DFT results

OFR2 gives Sc₂IrAg intermetallic (P4/mmm, No. 123) a cell volume per atom of 17.9 Å^3/atom.
r2SCAN predicts that O3 Si1 Sr1 (Pm-3m, No. 221) has a frequency of the lowest Γ-point optical mode (negative values denote imaginary frequencies) of 254.6 cm⁻¹, a mean high-frequency relative permittivity of 3.671, a n_∞ (orientational average) of 1.916 and a birefringence Δn (n_e − n_o) of 0.000. Measurements on O3 Si1 Sr1 (monoclinic) find a refractive index of 1.599 (at 589 nm, smaller of two listed indices).
revTPSS gives Be1 Ge1 N2 (I-42d, No. 122) a m_h* (harmonic average over directions) of 0.500 mₑ.
BEEF-vdW predicts that Ge1 Se8 Si1 Sn2 (P-1, No. 2) has a cell volume per atom of 27.3 Å^3/atom.
PBEsol predicts that Zr₂Co₃Al intermetallic (R-3m, No. 166) has a density of states within about 0.2 eV of the Fermi energy of 0.866 states/eV per atom, a Voigt–Reuss–Hill shear modulus of 82.79 GPa, an isotropic Young's modulus in the Voigt–Reuss–Hill (VRH) scheme of 215.2 GPa, a C11 of 326.6 GPa, a C12 of 93.31 GPa and a C13 of 119.5 GPa.
MACE-MPA-0 (machine-learned potential) predicts that lithium lanthanum niobium oxide (LiLa₂NbO₆) (R3, No. 146) has a C44 of 38.42 GPa, a Voigt-Reuss-Hill Poisson ratio ν_VRH of 0.215, a speed of sound (longitudinal, polycrystalline) of 4.362 km/s, a shear sound speed (polycrystalline) of 2.629 km/s and a Debye characteristic temperature from elastic data of 365.4 K.
PET-OMat-S (machine-learned potential) predicts that Ru₂TiAl₃ intermetallic (Amm2, No. 38) has a bulk elastic modulus of 154 GPa.
Stillinger-Weber (force field) predicts that S2 Se1 Zn3 (P3m1, No. 156) ((0001) biaxial strain, ε = +3%) has an E_strain of 15.34 meV/atom and a mean biaxial stress (tension positive) of 3.930 GPa.
MACE-MPA-0 (machine-learned potential) predicts that Ta3In (Pm-3n) (at 6 GPa) has a frequency of the lowest Γ-point optical mode (negative values denote imaginary frequencies) of 24.62 cm⁻¹.
LDA predicts that magnesium zinc oxide (Mg₂ZnO₃) (Immm, No. 71) has a cell volume per atom of 9.2 Å^3/atom.
LDA+U predicts that Br1 Fe1 Na1 O6 (P312, No. 149) has an electron band mass of 2.41 mₑ.
LDA predicts that 2H-AlN ((11-20) biaxial strain, ε = -2.4%) has a calculated band gap E_g of 4.62 eV. When unstrained AlN (wurtzite, P63mc) is measured, the band gap is 6.2 eV (298 K).